Computed values

surface step CH₃C(O)O* + O* → CH₂C(O)O* + OH* on the (110) face of molybdenum by rev-vdW-DF2 (remark: not checked against measurements) -> reaction energy (each species adsorbed separately) 0.90 eV
clean Ru(0001), reaction Si(nPr)(OMe)3 → C6H15O3Si* + H* (by C-H scission; Si(nPr)(OMe)3 = trimethoxy(propyl)silane), 1.01 nm² cell by optB88-vdW//r2SCAN+rVV10 (remark: not checked against measurements) -> reaction energy (from the separated reactants to the adsorbed products, with the surface annealed) -1.79 eV